{"formula": "PtNiGeSi", "sg": "Pmn2₁", "case": "(100) face, 7.1 Å thick film", "xc": "PBE", "γ_surf [J/m²]": 1.34}
{"formula": "V₂Al₅ intermetallic", "sg": "P4/mbm", "case": "(100) face, 4.5 Å thick film", "xc": "PET-MAD-S 1.6 (machine-learned potential)", "γ_surf [J/m²]": 2.16}
{"formula": "WGeSi", "sg": "I4mm", "case": "(110) face, 11.6 Å thick film", "xc": "revPBE", "remark": "doubtful: it includes the strain energy of another functional's geometry", "γ_surf [J/m²]": 1.87}
{"formula": "dhcp potassium", "case": "(101̄0) face, 12.2 Å thick film", "xc": "PBEsol", "remark": "doubtful: it includes the strain energy of another functional's geometry", "γ_surf [J/m²]": 0.12, "expt.": "K (Im-3m): mean surface energy = 0.12 J/m²"}
{"formula": "calcium beryllium arsenide CaBe₂As₂", "sg": "P3̄m1", "case": "(112̄0) face, 5.8 Å thick film", "xc": "PET-OMat-S+D3(BJ) (machine-learned potential)", "γ_surf [J/m²]": 1.01}
{"formula": "Ta2O5", "sg": "Cmmm", "case": "(010) surface, 19.7 Å film", "xc": "PBEsol", "remark": "doubtful: it includes the strain energy of another functional's geometry", "γ_surf [J/m²]": 0.79}
{"formula": "lanthanum iron aluminum oxide La₂FeAlO₆", "sg": "R3̄", "case": "(112̄0) face, 11.1 Å thick film", "xc": "MACE-MPA-0 (machine-learned potential)", "remark": "not the ground state", "γ_surf [J/m²]": 0.94}
{"formula": "Ba₃ZnP₂S", "sg": "P4/mmm", "case": "(110) face, 9.9 Å thick film", "xc": "PBE", "γ_surf [J/m²]": 0.32}
{"formula": "Sr₂N (strontium subnitride)", "sg": "R3̄m", "case": "(112̄0) face, 3.8 Å thick film", "xc": "PET-OMat-S (machine-learned potential)", "γ_surf [J/m²]": 0.30}
{"formula": "barium sulfide Ba₂S₃", "sg": "I4₁md", "case": "(110) face, 6.2 Å thick film", "xc": "r2SCAN", "γ_surf [J/m²]": 0.53}
{"formula": "niobium selenide Nb₂Se₃", "sg": "P2₁/m", "case": "(010) face, 5.2 Å thick film", "xc": "PET-OMat-S (machine-learned potential)", "γ_surf [J/m²]": 0.69}
{"formula": "CoN (cobalt mononitride)", "sg": "F4̄3m", "case": "(110) face, 4.5 Å thick film", "xc": "vdW-DF-cx", "remark": "doubtful: it includes the strain energy of another functional's geometry", "γ_surf [J/m²]": 1.69}
{"formula": "MgTe", "sg": "Fm-3m", "case": "(110) surface, 4.2 Å film", "xc": "PET-OMAD-S (machine-learned potential)", "γ_surf [J/m²]": 0.37}
{"formula": "CsCl-type LuAu", "case": "(110) face, 7.4 Å thick film", "xc": "LDA (VWN)", "remark": "doubtful: it includes the strain energy of another functional's geometry", "γ_surf [J/m²]": 1.30}
{"formula": "scandium aluminum nitride Sc₄AlN₅", "sg": "I4/m", "case": "(110) face, 14.7 Å thick film", "xc": "PBEsol", "γ_surf [J/m²]": 2.17}
{"formula": "Ge₃C", "sg": "P6̄m2", "case": "(112̄0) face, 7.3 Å thick film", "xc": "r2SCAN", "remark": "doubtful: it includes the strain energy of another functional's geometry", "γ_surf [J/m²]": 0.13}
{"formula": "PtNiSi2", "sg": "Pmc21", "case": "(010) surface, 17.3 Å film", "xc": "r2SCAN+SOC", "remark": "doubtful: it includes the strain energy of another functional's geometry", "γ_surf [J/m²]": 2.23}
{"formula": "delta-Al₃Ni₂", "sg": "P3̄m1", "case": "(0001) face, 9.8 Å thick film", "xc": "PW91", "γ_surf [J/m²]": 1.76}
{"formula": "tantalum vanadium oxide TaVO₅", "sg": "P2₁/m", "case": "(010) face, 9.3 Å thick film", "xc": "r2SCAN", "γ_surf [J/m²]": 0.80}
{"formula": "InGaPAs", "sg": "P3m1", "case": "(112̄0) face, 8.1 Å thick film", "xc": "r2SCAN", "remark": "doubtful: it includes the strain energy of another functional's geometry", "γ_surf [J/m²]": 0.50}
{"formula": "CdZnSSe", "sg": "P3m1", "case": "(112̄0) face, 8.1 Å thick film", "xc": "PET-OMat-S (machine-learned potential)", "γ_surf [J/m²]": 0.27}
{"formula": "In (indium)", "sg": "P6₃/mmc", "case": "(101̄0) face, 8.6 Å thick film", "xc": "optB88-vdW", "remark": "doubtful: it includes the strain energy of another functional's geometry", "γ_surf [J/m²]": 0.38, "expt.": "In (I4/mmm): mean surface energy = 0.63 J/m² (generally measured just below melting point)"}
{"formula": "GaAs (gallium arsenide)", "case": "(110) face, 16.3 Å thick film", "xc": "rSCAN", "remark": "doubtful: it includes the strain energy of another functional's geometry", "γ_surf [J/m²]": 0.71, "expt.": "surface energy = 0.76 J/m² (single crystal, (110) face, double cantilever beam)"}
{"formula": "Ti2Pt2GeSi", "sg": "R3m", "case": "(11-20) surface, 10.4 Å film", "xc": "PET-OMat-S (machine-learned potential)", "γ_surf [J/m²]": 1.91}
{"formula": "LiB₂C₄", "sg": "Amm2", "case": "(010) face, 11.8 Å thick film", "xc": "RPBE", "remark": "doubtful: it includes the strain energy of another functional's geometry", "γ_surf [J/m²]": 3.38}
{"formula": "B3 aluminum phosphide", "case": "(110) face, 7.7 Å thick film", "xc": "PET-MAD-S 1.6 (machine-learned potential)", "γ_surf [J/m²]": 0.98}
{"formula": "reidite (ZrSiO4)", "sg": "I41/a", "case": "(001) surface, 8.0 Å film", "xc": "SevenNet-0 (machine-learned potential)", "γ_surf [J/m²]": 0.82}
{"formula": "AlPO₄ (aluminum phosphate)", "sg": "I4̄", "case": "(100) face, 10.1 Å thick film", "xc": "PBE", "remark": "doubtful: it includes the strain energy of another functional's geometry", "γ_surf [J/m²]": 1.04}
{"formula": "vanadium niobium oxide VNbO₄", "sg": "I4₁md", "case": "(110) face, 9.4 Å thick film", "xc": "r2SCAN+rVV10", "remark": "doubtful: it includes the strain energy of another functional's geometry", "γ_surf [J/m²]": 1.36}
{"formula": "magnesium cadmium zinc sulfide MgCdZn₂S₄", "sg": "P3m1", "case": "(112̄0) face, 5.9 Å thick film", "xc": "PBEsol", "γ_surf [J/m²]": 0.50}
{"formula": "TiCu intermetallic", "sg": "P6̄m2", "case": "(112̄0) face, 5.4 Å thick film", "xc": "EAM (force field)", "γ_surf [J/m²]": 1.67}
{"formula": "B20 manganese monosilicide", "case": "(001) face, 4.5 Å thick film", "xc": "r2SCAN", "remark": "doubtful: it includes the strain energy of another functional's geometry", "γ_surf [J/m²]": 1.72}